Calculated properties

Task: estimate the DFT-PBEsol result for As-site Sn in Li3K3PAs in R3m, #160 (substitution level 1/4).
Answer: a-axis lattice constant 5.909 angstrom, lattice parameter c 21.94 angstrom, average distance from the impurity site to the 3 nearest atoms 2.713 angstrom and relative change in volume per atom 2.995 %

Task: estimate the DFT-PBE result for HfGeSi2O8 in Pmmm, #47.
Answer: CBM effective mass 0.41 m0

Q: What does DFT-r2SCAN give for the (0001) surface plane of SnMn3 in P63/mmc, #194 (8.5 Å thin film) (remark: doubtful: it includes the strain energy of another functional's geometry)?
A: The surface energy is 0.93 J/m2.

Task: estimate the SevenNet-0 (machine-learned potential) result for a neutral Mo vacancy (site 1 of 3) in NbMo3As4 in Pm (under -1% of biaxial strain in the (001) plane (on the ordered crystal's own axes), 32-atom cell, from the pure elements).
Answer: E_form 0.50 eV